Calculated properties

When In$_{4}$NP$_{2}$Sb (space group P3m1, No. 156) is calculated with SCAN, the electronic DOS in a window of about ±0.2 eV centered on the Fermi energy is 0.102 states/eV per atom.
When WGeSi (space group P4/mmm, No. 123) is calculated with LDA, the electronic DOS in a window of about ±0.2 eV centered on the Fermi energy is 0.193 states/eV per atom.
When MoP$_{2}$ (space group Cmc2$_{1}$, No. 36) (biaxially strained by +2% in the (100) plane) is calculated with r2SCAN+rVV10, the electronic DOS in a window of about ±0.2 eV centered on the Fermi energy is 0.150 states/eV per atom, the E$_{strain}$ is 14.46 meV/atom and the average in-plane stress (tensile positive) is 7.706 GPa.
We ran PBEsol on LiAlTe2 (space group P-3m1) and found that its volume per atom is 24 Å3/atom.
When MgAl$_{2}$Se$_{4}$ (space group I$\bar{4}$2m, No. 121) is calculated with r2SCAN, the a-axis length is 5.458 Å, the c is 11.85 Å, the crystallographic density D$_{x}$ is 3.707 g/cc and the mean nearest-neighbour distance is 2.431 Å.
We ran r2SCAN+rVV10 on Zr$_{4}$STe$_{7}$ (space group P3m1, No. 156) (remark: without LO-TO splitting) and found that its highest Γ-point phonon frequency is 286 cm-1.
When Sr$_{2}$AgAuO$_{4}$ (space group C2/m, No. 12) (biaxially strained by -0.5% in the (100) plane) is calculated with PBEsol+D3(BJ), the computed direct gap E$_{g}$,dir is 0.798 eV.
When InZnAs$_{2}$ (space group P2/m, No. 10) (same cell size and shape as InAuAs$_{2}$) is calculated with r2SCAN+SOC, the computed energy band gap is 0.0 eV.